According to DFT-r2SCAN, Cd<sub>4</sub>Al<sub>6</sub>O<sub>12</sub>S (I-43m, no. 217) has a shear modulus of 34.6 GPa, a Young's modulus of 93.9 GPa, a Poisson ratio of 0.36, a density of 4.01 g/cm³, a hydrostatic bulk modulus of 108 GPa and a universal anisotropy index of 0.21.
According to DFT-r2SCAN, Hf<sub>2</sub>ZrSn (Cmcm, no. 63) has a shear modulus of 55.6 GPa, a Young's modulus of 142 GPa, a Poisson ratio of 0.28, a density of 10.3 g/cm³, a hydrostatic bulk modulus of 107 GPa and a universal anisotropy index of 1.0.
At the DFT-r2SCAN level, Ti<sub>2</sub>Co<sub>7</sub> (Fmmm, no. 69) shows a shear modulus of 78.2 GPa, a Young's modulus of 205 GPa, a Poisson ratio of 0.31, a density of 7.83 g/cm³, a hydrostatic bulk modulus of 179 GPa and a universal anisotropy index of 0.49.
At the r2SCAN+U level, Fe<sub>6</sub>O<sub>5</sub>F<sub>7</sub> (P1, no. 1) shows a shear modulus of 58.7 GPa, a Young's modulus of 155 GPa, a Poisson ratio of 0.32, a density of 4.53 g/cm³, a hydrostatic bulk modulus of 144 GPa and a universal anisotropy index of 1.4.
At the DFT-r2SCAN level, Sr<sub>2</sub>Ag<sub>7</sub>Sn (P-4m2, no. 115) shows a shear modulus of 10.4 GPa, a Young's modulus of 29.4 GPa, a Poisson ratio of 0.41, a density of 7.34 g/cm³, a hydrostatic bulk modulus of 53.9 GPa and a universal anisotropy index of 1.2.
At the DFT-r2SCAN level, Sc<sub>3</sub>Fe (Cmcm, no. 63) shows a shear modulus of 35.4 GPa, a Young's modulus of 89.0 GPa, a Poisson ratio of 0.26, a density of 3.81 g/cm³, a hydrostatic bulk modulus of 60.8 GPa and a universal anisotropy index of 0.28.
According to DFT-r2SCAN, HoTl (Pm-3m, no. 221) has a shear modulus of 19.5 GPa, a Young's modulus of 53.1 GPa, a Poisson ratio of 0.36, a density of 11.6 g/cm³, a hydrostatic bulk modulus of 62.7 GPa and a universal anisotropy index of 3.2.
According to DFT-r2SCAN, Cs<sub>2</sub>TlBiF<sub>6</sub> (Fm-3m, no. 225) has a shear modulus of 9.9 GPa, a Young's modulus of 27.0 GPa, a Poisson ratio of 0.36, a density of 5.61 g/cm³, a hydrostatic bulk modulus of 32.7 GPa and a universal anisotropy index of 4.9.
At the DFT-r2SCAN level, CaSeO<sub>4</sub> (Cmce, no. 64) shows a shear modulus of 30.7 GPa, a Young's modulus of 80.0 GPa, a Poisson ratio of 0.30, a density of 3.67 g/cm³, a hydrostatic bulk modulus of 67.6 GPa and a universal anisotropy index of 3.1. Measurements on CaSeO4 (tetragonal, I41/a) find a density of 3.93 g/cm³.
At the r2SCAN+rVV10 level, C<sub>22</sub>H<sub>18</sub>O<sub>8</sub>Zn (C2, no. 5) shows a shear modulus of 4.8 GPa, a Young's modulus of 12.8 GPa, a Poisson ratio of 0.33, a density of 1.63 g/cm³, a hydrostatic bulk modulus of 12.0 GPa and a universal anisotropy index of 2.9.
According to DFT-r2SCAN, Sc<sub>4</sub>PdInAl<sub>2</sub> (R-3m, no. 166) has a shear modulus of 34.5 GPa, a Young's modulus of 91.5 GPa, a Poisson ratio of 0.33, a density of 4.76 g/cm³, a hydrostatic bulk modulus of 87.3 GPa and a universal anisotropy index of 3.0.
According to DFT-r2SCAN, MgHfPt<sub>2</sub> (Fm-3m, no. 225) has a shear modulus of 46.1 GPa, a Young's modulus of 127 GPa, a Poisson ratio of 0.38, a density of 14.5 g/cm³, a hydrostatic bulk modulus of 171 GPa and a universal anisotropy index of 1.6.